Compound	Functional	Remark	Result
Zr3O(10-11)/NaCl(100) junction	r²SCAN+rVV10	this method failed a lab check: work of separation	work of separation (WoS) 0.66 J/m²
As2O5(100)/Si(100) junction	r²SCAN+rVV10	-	work of separation (WoS) 3.36 J/m²; shortest interfacial contact distance 1.56 Å; interface dipole 1.31 eV